DFT results

* interstitial H in amorphous In-Sn oxide (In:Sn = 5:1), 155-atom sample no. 2: DD-PBE0 + transition-state theory with r2SCAN prefactors (remark: a learned potential made the glass; the activation energy is too high, to judge by measurements on In-Ga-Zn oxides) diffusion activation energy of the defect (charge state +1, 100–400 °C) 1.37 eV, log10 of the diffusion prefactor in cm²/s (charge +1, 100 to 400 °C) -2.2
* hydrogen interstitial defect in amorphous In-Sn-Zn oxide of metal composition In:Sn:Zn = 3:1:2, independent structural model 3 with 145 atoms: DD-PBE0 + transition-state theory with r2SCAN prefactors (remark: a learned potential made the glass; the activation energy is too high, to judge by measurements on In-Ga-Zn oxides) diffusion activation energy of the defect (charge state +1, 100–400 °C) 1.12 eV, log10 of the diffusion prefactor in cm²/s (charge +1, 100 to 400 °C) -1.3
* an O vacancy in amorphous InGaZnO4 of low density (5.24 g/cm³), 168-atom sample no. 3: HSE06 (relaxed in HSE06) + transition-state theory with r2SCAN prefactors (remark: a learned potential made the glass; not checked against measurements; corrected for the glass's own relaxation) diffusion activation energy of the defect (charge state +2, 100–400 °C) 1.61 eV, log10 of the diffusion prefactor in cm²/s (charge +2, 100 to 400 °C) -0.1
* interstitial H in non-crystalline In-Zn oxide of metal ratio In:Zn = 1:2, independent structural model 3 with 156 atoms: DD-PBE0 + transition-state theory with r2SCAN prefactors (remark: a learned potential made the glass; the activation energy is too high, to judge by measurements) diffusion activation energy of the defect (charge state +1, 100–400 °C) 1.14 eV, log10 of the diffusion prefactor in cm²/s (charge +1, 100 to 400 °C) -1.4
* interstitial H in non-crystalline In-W oxide of metal ratio In:W = 14:1, independent structural model 6 with 156 atoms: HSE06 (relaxed in HSE06) + transition-state theory with r2SCAN prefactors (remark: a learned potential made the glass; the activation energy is too high, to judge by measurements on In-Ga-Zn oxides; the highest saddle's energy is only estimated) diffusion activation energy of the defect (charge state +1, 100–400 °C) 1.43 eV, log10 of the diffusion prefactor in cm²/s (charge +1, 100 to 400 °C) -1.6